Simulation summary

Q: What does transition-state theory on HSE06-D3(BJ)//r²SCAN+rVV10 give for the reaction O-HfI3* + NH3 → O-HfI2(NH2)* + HI (co-reactant's ligand exchange; following O-H* + HfI4 → O-HfI3* + HI; the grafted Hf is bonded to one O and one OH of the surface) on alpha-cristobalite SiO2 (101) surface, single silanol coverage 4.9 /nm² (1.63 nm² surface cell) (remark: r2SCAN+rVV10 missed its lab check on barriers; a lower path may exist; the products lie above the transition state)?
A: The log10 of the rate in s⁻¹ per unoccupied site for gas-phase reactant at 1 Torr crossing the barrier at 300 °C is -2.6, the log10 of the rate in s⁻¹ per unoccupied site for gas-phase reactant at 1 Torr crossing the barrier at 400 °C is -2.0, the log10 of the rate constant in s⁻¹ from the adsorbed state at 100 °C is -8.7, the log10 of the rate constant in s⁻¹ from the adsorbed state at 200 °C is -4.2, the log10 of the rate constant in s⁻¹ from the adsorbed state at 300 °C is -1.2 and the log10 of the rate constant in s⁻¹ from the adsorbed state at 400 °C is 0.8.

Q: What does transition-state theory on HSE06-D3(BJ)//r²SCAN+rVV10 with a ωB97M-V cluster correction give for the reaction GaCl3(g) → GaCl2* + Cl* (dissociative adsorption) at the two atoms of one dimer (bare Si and bare Si) on 2×1-reconstructed Si(001), otherwise Cl-terminated (2.36 nm² surface cell) (remark: r2SCAN+rVV10 missed its lab check on barriers; the saddle may be that of another motion)?
A: The log10 of the rate in s⁻¹ per unoccupied site for gas-phase reactant at 1 Torr crossing the barrier at 800 °C is 4.4, the log10 of the rate in s⁻¹ per unoccupied site for gas-phase reactant at 1 Torr crossing the barrier at 1000 °C is 4.0, the log10 of the rate constant in s⁻¹ from the adsorbed state at 400 °C is 9.4, the log10 of the rate constant in s⁻¹ from the adsorbed state at 600 °C is 10.2, the log10 of the rate constant in s⁻¹ from the adsorbed state at 800 °C is 10.7 and the log10 of the rate constant in s⁻¹ from the adsorbed state at 1000 °C is 11.1.

Q: What does transition-state theory on HSE06-D3(BJ)//r²SCAN+rVV10 give for the reaction SiH3CH3(g) → SiH3* + CH3* (dissociative adsorption) at neighbouring atoms of two dimers in one row (bare Ge and bare Ge) on otherwise H-covered Si(001)-2×1 (2.36 nm² cell) (remark: r2SCAN+rVV10 missed its lab check on barriers)?
A: The log10 of the rate in s⁻¹ per unoccupied site for gas-phase reactant at 1 Torr crossing the barrier at 400 °C is -3.2, the log10 of the rate in s⁻¹ per unoccupied site for gas-phase reactant at 1 Torr crossing the barrier at 600 °C is -2.1, the log10 of the rate in s⁻¹ per unoccupied site for gas-phase reactant at 1 Torr crossing the barrier at 800 °C is -1.3, the log10 of the rate in s⁻¹ per unoccupied site for gas-phase reactant at 1 Torr crossing the barrier at 1000 °C is -0.8, the log10 of the rate constant in s⁻¹ from the adsorbed state at 400 °C is 3.5 and the log10 of the rate constant in s⁻¹ from the adsorbed state at 600 °C is 5.4.

Task: estimate the transition-state theory on HSE06-D3(BJ)//r²SCAN+rVV10 result for the reaction SiHCl3(g) + H* → SiHCl2* + HCl(g) (exchange with a surface group; the two bonds swap partners) at a surface Ge atom on hydrogen-passivated germanium (111) surface (1.25 nm² surface cell) (remark: not checked against measurements).
Answer: log10 of the rate in s⁻¹ per unoccupied site for gas-phase reactant at 1 Torr crossing the barrier at 300 °C -12.0, log10 of the rate in s⁻¹ per unoccupied site for gas-phase reactant at 1 Torr crossing the barrier at 400 °C -9.9, log10 of the rate in s⁻¹ per unoccupied site for gas-phase reactant at 1 Torr crossing the barrier at 500 °C -8.3, log10 of the rate constant in s⁻¹ from the adsorbed state at 300 °C -4.0, log10 of the rate constant in s⁻¹ from the adsorbed state at 400 °C -1.5 and log10 of the rate constant in s⁻¹ from the adsorbed state at 500 °C 0.3